Computed values

At the DFT (PBEsol) level, HfNiAg (I4mm, #107) shows a Debye temperature from elastic wave velocities of 292.5 K.
At the optPBE-vdW level, HgPbSe (P3m1, #156) (remark: doubtful: it relaxed to a cell whose proportions differ from the given one's by over 8%) shows a Debye temperature from elastic wave velocities of 94.82 K.
At the DFT (PBEsol) level, V2Pt3Pd (Pmm2) shows a Debye temperature from elastic wave velocities of 386.9 K.
According to DFT (PBEsol), InScAl3N5 (R3m) has a Debye temperature from elastic wave velocities of 569.5 K.
At the DFT (PBEsol) level, InGa5AlP7 (R3m, #160) shows a Debye temperature from elastic wave velocities of 412.5 K and a hole effective mass (harmonic mean over directions) of 0.323 m_0.
According to DFT (PBEsol), YTi2TaO8 (I-4m2, #119) has a Debye temperature from elastic wave velocities of 486.1 K.
At the DFT (PBEsol) level, Ta3Au (P4/mmm, #123) shows a Debye temperature from elastic wave velocities of 242.9 K.
According to DFT (PBEsol), Cu2GaAlTe4 (I-4) has a Debye temperature from elastic wave velocities of 238.5 K.
At the DFT (PBEsol) level, CsZnAs (C2/m, #12) shows a Debye temperature from elastic wave velocities of 157.3 K.
According to PET-OMAD-S (machine-learned potential), B4 MgS (B4-type starting model) has a Debye temperature from elastic wave velocities of 323.9 K.
According to DFT (PBEsol), Ba3SrTa2S9 (P-3m1, #164) has a Debye temperature from elastic wave velocities of 240.1 K.
According to DFT (PBEsol), Ag2ZnSiSTe3 (Cm, #8) has a Debye temperature from elastic wave velocities of 195.5 K.
According to DFT (PBEsol), ordered ZnSe0.5Te0.5 (P3m1, #156) has a Debye temperature from elastic wave velocities of 241.7 K.
According to DFT (PBEsol), Sc3N2S (Immm, #71) has a Debye temperature from elastic wave velocities of 722.4 K.
According to hybrid DFT (HSE06), BaZn2Al (R-3m) has a Debye temperature from elastic wave velocities of 226.4 K.
At the DFT (PBEsol) level, Ga2PbTe4 (C2/m, #12) shows a Debye temperature from elastic wave velocities of 144.6 K.